{"compound": "cubic rocksalt (B1) GaN with calcium and niobium substituting 33.3% and 16.7% of the cations, respectively", "system": "no applied stress, one SQS realization with cell contents Ga24Ca16Nb8N48", "method": "HSE06 on r2SCAN+rVV10 geometries", "remark": "the same calculation in r2SCAN+rVV10 missed its lab check", "energy relative to the wurtzite phase [meV per formula unit]": 163.0}
{"compound": "extra Ni atom in ordinary-density amorphous SiO2 built by bond switching", "system": "total cell charge -1, mean over cells of the lowest-energy site", "method": "r2SCAN", "remark": "the glass is a bond-switching model", "Bader charge of Ni [e]": 0.17, "net spin moment [μB]": 1}
{"compound": "Br at the Cu(111)/bcc Ta(110) coincidence interface", "system": "interfacial solute density of one atom per 0.78 nm², 14:10 surface cells in coincidence at 10.2°, tantalum layer strained by 3.1% and -2.7%", "method": "PBEsol", "remark": "not checked against measurements; an idealized interface, with no sites tried inside the Ta", "segregation energy from a substitutional site in bulk Cu (negative if bound) (most stable site) [eV]": -0.75}
{"compound": "beta-Ga2O3", "space_group": "C2/m", "system": "S_O defect, charge +3, spin 1/2, on the O site with 3 Ga at a mean 1.91 Å, about C1 symmetry, nucleus: O with 3 Ga at 1.86 to 1.98 Å, 2.7 Å from the atom with the most spin", "method": "HSE06", "remark": "this charge is never the stable one", "net p spin on the atom (in its PAW sphere) [electrons]": 0.060}
{"compound": "AlN", "system": "Fe_Al defect, charge 0, spin 5/2, about C3v symmetry, nucleus: Al with 4 N at 1.88 to 1.90 Å, 3.12 Å from the atom with the most spin, mean of 9 alike", "method": "DD-PBE0 on HSE06 geometries", "remark": "the isotropic part lacks core polarization", "isotropic ²⁷Al hyperfine coupling a [MHz]": 2.88, "axial ²⁷Al hyperfine coupling b (A∥ = a + 2b) [MHz]": 0.71}
{"compound": "gaseous Sn(NEtMe)3", "system": "name: tris(ethylmethylamido)tin", "method": "binary-encounter-Bethe (BEB) theory on G0W0 levels//ωB97X-D3(BJ)", "remark": "not checked against measurements", "electron energy at the peak of the ionization cross section [eV]": 70}
{"compound": "SiO2(101) (α-cristobalite, 4.9 single silanols/nm²)", "system": "band of the O-H stretch of hydrogen-bonded OH bonded to Si (the lower in wavenumber of 2 such; one mode per cell) at the reacting site after the step Hf-O-H* + InMe3 → Hf-O-InMe2* + CH4 (earlier: HfCl4 binds at O-H and loses Cl as HCl, then H2O replaces the grafted group's Cl with OH, releasing HCl (three times)), slab model with a cell area of 1.6 nm²", "method": "rev-vdW-DF2", "remark": "the product may have lower forms", "mean length of the stretching bonds [Å]": 1.014}
{"compound": "hydroxylated alpha-Al2O3 (0001) surface with 15.3 bridging OH groups per square nanometre", "system": "reaction O-H* + CoCp(CO)2 → O-Co(CO)2* + CpH (first ligand exchange), 1.37 nm² simulation cell", "method": "r2SCAN+rVV10", "remark": "not checked against measurements; other bonds change too", "reaction energy (from the separated reactants to the separated products) [eV]": 0.75}
{"compound": "gaseous ZrOCl", "system": "name: chlorooxozirconium", "method": "binary-encounter-Bethe (BEB) theory on G0W0 levels//ωB97X-D3(BJ)", "remark": "not checked against measurements", "electron-impact ionization rate coefficient (Maxwellian electrons, kT = 2 eV) [m³/s]": 6.8e-16, "electron-impact ionization rate coefficient (Maxwellian electrons, kT = 3 eV) [m³/s]": 4e-15, "electron-impact ionization rate coefficient (Maxwellian electrons, kT = 5 eV) [m³/s]": 2e-14, "electron-impact ionization rate coefficient (Maxwellian electrons, kT = 10 eV) [m³/s]": 8.6e-14}
{"compound": "hafnium impurity at the CSL Σ5 (210)[001] symmetric tilt boundary in fcc copper", "system": "one segregated atom for every 0.86 nm² of boundary", "method": "PBEsol", "remark": "the same calculation in r2SCAN missed its lab check", "segregation energy from a substitutional site in bulk Cu (negative if bound) (most stable site) [eV]": -0.93}
{"compound": "the reaction AlI3* → AlI2* + I* on Al/Ni-terminated NiAl(110) precovered with 2.4 dmap per nm²", "system": "1.64 nm² cell, dmap: 1-dimethylamino-2-propoxide", "method": "rev-vdW-DF2", "remark": "this method missed its lab check on clean surfaces' barriers; the layer has a lower arrangement that the search missed; the saddle has no imaginary mode on a rigid slab; any barrier to entering the layer is left out", "energy of the transition state relative to the gas-phase reactant [eV]": -1.18}
{"compound": "Ag", "space_group": "Fm-3m", "system": "C migration by the interstitial mechanism, at the highest saddle for diffusion in three dimensions, C next to 4 Ag", "method": "r2SCAN", "remark": "rough, from a coarse k-mesh", "relaxation volume [Å³]": 9.2}
{"compound": "amorphous InGaO_x (In/Ga = 1/2)", "system": "O atom (bonded to 1 In and 2 Ga at 1.87 to 2.14 Å), quenched structure 7, no defects", "method": "LAK on r2SCAN geometries", "remark": "such values missed their lab check; a learned potential made the glass", "quadrupole coupling C_Q of ¹⁷O [MHz]": 5.35}
{"compound": "Ge", "system": "Au_Ge defect, minimum-energy configuration at every charge state", "method": "HSE06", "remark": "the spin is unsure", "lowest principal value of the elastic dipole (positive if it expands the crystal) (charge -1, Fermi level at the valence band top) [eV]": -6.3, "middle principal value of the elastic dipole (positive if it expands the crystal) (charge -1, Fermi level at the valence band top) [eV]": 5.9, "highest principal value of the elastic dipole (positive if it expands the crystal) (charge -1, Fermi level at the valence band top) [eV]": 5.9}
{"compound": "an extra Rh atom in amorphous ZrO2", "system": "Fermi level at mid-gap", "method": "HSE06 on r2SCAN geometries", "remark": "not checked against measurements; a learned potential made the glass", "most stable charge state [e]": 2}
{"compound": "GaN(0001) with OH (θ = 3/4) and H2O (θ = 1/4) coadsorbed on separate top-layer Ga atoms", "system": "F atom (in F6Mo; bonded to Mo; accepting an H bond from O; one of 4 alike) of reacted MoF6 (turned into F6MoO (with O from the slab, on Ga)), 0.95 nm⁻² coverage", "method": "PBEsol ΔSCF on r2SCAN+rVV10 geometries", "remark": "not checked against measurements; the slab has an unscreened polarization field; the surface is metastable, as it has a lower form; other products may be lower", "core-level F 1s binding-energy shift (relative to F bonded to Mo in gaseous MoF6) [eV]": -3.27}
{"compound": "monoclinic HfO2", "system": "Pd_Hf defect, charge -1, spin 1/2, about C1 symmetry, nucleus: O with 3 Hf at 2.07 to 2.18 Å and 1 Pd at 2.24 Å, 2.24 Å from the atom with the most spin", "method": "HSE06", "isotropic ¹⁷O hyperfine coupling a [MHz]": -72.5, "axial ¹⁷O hyperfine coupling b (A∥ = a + 2b) [MHz]": -16.3, "quadrupole coupling eQVzz/h of ¹⁷O [MHz]": -2.02, "field-gradient asymmetry η": 0.14, "net spin on the atom (in its Voronoi cell) [electrons]": 0.102, "net s spin on the atom (in its PAW sphere) [electrons]": 0.009}
{"compound": "the gas-phase ligand exchange RhCl(PF3)2 + SiH2I2 → RhI(PF3)2 + SiH2ClI", "method": "ωB97M-V//ωB97X-D3(BJ)", "remark": "not checked against measurements; the saddle lies below the separated products", "activation enthalpy at 298 K (from separated reactants, singlet path) [kJ/mol]": -58.9}
{"compound": "c-BN", "system": "H_i-C_N complex, charge -1, spin 1/2, about Cs symmetry, nucleus: B with 1 C at 1.56 Å and 3 N at 1.58 to 1.59 Å, 2.16 Å from the atom with the most spin", "method": "r2SCAN on HSE06 geometries", "remark": "this charge is never the stable one", "quadrupole coupling eQVzz/h of ¹¹B [MHz]": -1.55, "net spin on the atom (in its Voronoi cell) [electrons]": 0.036}
{"compound": "wurtzite AlN with Be on 4.17% of the cation sites and Si on 4.17% of the cation sites", "system": "stress-free, one quasi-random Al44Be2Si2N48 cell, uniform polarization reversal through the layered hexagonal structure", "method": "r2SCAN+rVV10", "mean travel of the anions relative to the cations [Å]": 1.172, "effective charge of an anion over its travel [e]": -2.97}
{"compound": "(V_O + 2F) defect near the interface of Si4O5N2 with the Si(001) substrate", "system": "in the amorphous Si4O5N2, 0.6 Å away from interface 1", "method": "HSE06", "remark": "one site in one model; its depth differs with its charge; not checked against measurements", "binding energy (positive if bound) relative to 2 free F atoms (charge 0 before and after) [eV]": 11.25, "binding energy (positive if bound) relative to 2 free F atoms (Fermi level at the VBM of Si) [eV]": 11.25, "binding energy (positive if bound) relative to 2 free F atoms (Fermi level at mid-gap of Si) [eV]": 11.25, "binding energy (positive if bound) relative to 2 free F atoms (Fermi level at the CBM of Si) [eV]": 11.25}
{"compound": "amorphous Hf2Si2O5N2", "system": "reaction Si-O + H2 → Si-H + H-O of one molecule with one Si-O bond, at one 1.61 Å bond picked for a low transition state, with the attacked Si bonded to 3 O and 1 N, and the leaving O to 1 Si and 1 Hf at an angle of 97° to the bond", "method": "transition-state theory on r2SCAN+rVV10", "remark": "not checked against measurements; a learned potential made the glass; other bonds change too; includes the molecule's move from another atom, where it may react more easily; the attacked bond doesn't fully break; a higher saddle may lie on the way; no tunnelling or back reaction", "log10 of the prefactor in s⁻¹ (including the zero-point term, 25 °C)": 14.2, "log10 of the prefactor in s⁻¹ (including the zero-point term, 400 °C)": 13.7, "log10 of the prefactor in s⁻¹ (including the zero-point term, 900 °C)": 13.5}
{"compound": "Ca-doped InAs (F-43m, 5.6×10²⁰ cm⁻³, 3.12% of In sites substituted)", "system": "without spin-orbit coupling, r2SCAN+rVV10 cell size and shape kept as before doping, periodically spaced neutral dopants", "method": "HSE06 on r2SCAN geometries", "remark": "this method missed its lab check", "calculated change in the band gap on doping (between the host-like band edges) [eV]": 0.090}
{"compound": "reaction Ni(tmeda)Cl2* + AlH2* → Ni(tmeda)Cl* + AlH2Cl* on Al-terminated Ni2Al3(10-11)", "system": "tmeda: tetramethylethylenediamine", "method": "rev-vdW-DF2", "remark": "this method puts whole depositions too far uphill", "reaction energy (each species adsorbed separately) [eV]": -0.49}
{"compound": "bare Ni(111)", "system": "ordered monolayer of the thiol C12H23F3S (R-SH → RS* + ½ H2, R = 12,12,12-trifluorododecyl), 4.81 molecules per nm², 1 per cell", "method": "rev-vdW-DF2", "remark": "not checked against measurements; uncertain by about 0.2 μB", "change in the ferromagnetic slab's spin moment on coating [μB per molecule]": -0.5}
{"compound": "MgZnO2, Pmc2₁ phase, with 12.5% of Zn replaced by Mo (2.6 × 10^21 cm^-3)", "system": "ordered (non-random) alloy, ordered array of neutral dopants, undoped-host r2SCAN cell, site point group Cs, SOC off", "method": "HSE06 on r2SCAN geometries", "remark": "not checked against measurements; the host is distorted throughout the cell; another form is close in energy, and other methods may prefer it; the valence band edge is ill-defined", "calculated mean energy of the majority-spin Mo d level in the gap (above the valence band edge) [eV]": 1.98, "calculated bottom of the majority-spin Mo d level in the gap (above the valence band edge) [eV]": 1.81, "calculated top of the majority-spin Mo d level in the gap (above the valence band edge) [eV]": 2.34, "filling of the majority-spin Mo d level in the gap [%]": 100, "share on Mo of the majority-spin Mo d level in the gap [%]": 68}
{"compound": "reaction Ir(EtCp)(chd)* + O* → Ir(chd)* + cyclo[C(CH2CH3)(O)CHCHCHCH]* on Ir(111) precovered with 5.0 O per nm²", "system": "1.61 nm² cell, chd: 1,3-cyclohexadiene", "method": "harmonic transition-state theory on RPBE//rev-vdW-DF2", "remark": "an adsorbed state may be short-lived; the path may rise further; only an estimate, as no saddle converged; may be too fast, as any rise to the separated fragments isn't counted", "log10 of the forward rate constant in s⁻¹ (200 °C, per site at unit coverages)": -4.6, "log10 of the forward rate constant in s⁻¹ (300 °C, per site at unit coverages)": -1.8, "log10 of the forward rate constant in s⁻¹ (400 °C, per site at unit coverages)": 0.2}
{"compound": "gaseous Sc(SiHBrCl)Br2", "method": "ωB97X-D3(BJ)", "remark": "a species has a lower isomer", "dipole moment [D]": 2.04}
{"compound": "anatase TiO2", "space_group": "I4_1/amd", "system": "Co_Ti defect, charge -1, spin 2, about Cs symmetry, nucleus: Ti with 6 O at 1.92 to 1.99 Å, 3.7 Å from the atom with the most spin", "method": "HSE06", "net spin on the atom (in its Voronoi cell) [electrons]": 0.020, "net s spin on the atom (in its PAW sphere) [electrons]": 0.001, "net p spin on the atom (in its PAW sphere) [electrons]": 0.003, "net d spin on the atom (in its PAW sphere) [electrons]": 0.019}
{"compound": "α-NbO2", "space_group": "I4_1/a", "system": "Na_i defect", "method": "DD-RSH-CAM", "remark": "a lower state may be missing; this method missed its lab check", "transition level above valence band (+1/0) [eV]": 1.19, "transition level below conduction band (+1/0) [eV]": 0.34}
{"compound": "Ta2C", "space_group": "P-3m1", "system": "B trapped at a vacancy of Ta, B next to 1 C and 4 Ta, including the vacancy's formation, B taken from α-rhombohedral B, removed Ta referred to the pure element", "method": "r2SCAN+rVV10 on rescaled r2SCAN geometries", "remark": "not checked against measurements", "solution energy (without zero-point energy) [eV]": 4.40}
{"compound": "TiSi2", "space_group": "Cmcm", "system": "B at a vacancy trap on the Si sublattice, most stable of the nonequivalent Si vacancy sites, B with 2 Si and 6 Ti neighbors", "method": "RPBE on rescaled r2SCAN geometries", "remark": "not checked against measurements", "binding energy of interstitial B to the vacancy (positive if they attract, without zero-point energy) [eV]": 2.47, "binding energy of interstitial B to the vacancy (positive if they attract, with zero-point energy from r2SCAN) [eV]": 2.52}